aqueous species SeO3²⁻, trigonal pyramidal, singlet
functional: ωB97M-V/SMD//B3LYP-D4 with no outer waters
orbital energy of the HOMO: -8.349 eV
lowest virtual orbital energy εL (possibly a diffuse state): 1.382 eV
implicit solvation energy: -1021.2 kJ mol⁻¹
electric dipole moment with respect to the center of mass: 6.37 D

substitutional Cl at the Ni site 0.5 Å below the Ni/Si-terminated NiSi(111) surface, axes b < a < c, Cl relaxes off the site
functional: rev-vdW-DF2
remark: metastable, as the impurity lies lower away from the site
h_Cl above the clean-surface top atomic plane: 1.03 Å
off-site displacement of Cl: 2.22 Å
shortest Cl–Si distance: 2.16 Å
net Bader charge of Cl: -0.72 e
maximum host-atom displacement: 1.04 Å

substitutional F at the O site in a-InGaZnO with In:Ga:Zn = 1:4:1, at an O site originally bonded to Zn at 1.96 Å, Zn at 1.98 Å, Ga at 2.02 Å, In at 2.17 Å
functional: DD-PBE0
remark: a learned potential made the glass; not checked against measurements; one site in one model
energy change on filling the oxygen vacancy from ½F2 (charge 0 before and +1 after, Fermi level at the conduction band edge, negative if favourable): -4.01 eV
energy change on filling the oxygen vacancy from ½F2 (charge +2 before and +1 after, Fermi level at the conduction band edge, negative if favourable): -5.33 eV

amorphous GaZnO_x (Ga/Zn = 1/1), Zn atom (bonded to 4 O at 1.95 to 2.08 Å) (the lower in coupling of 2 such), defect-free, quenched sample 2
functional: LAK on r2SCAN geometries
remark: such values missed their lab check; a learned potential made the glass; the sign means little, as η is near 1
electric quadrupole interaction constant C_Q(⁶⁷Zn): -22.3 MHz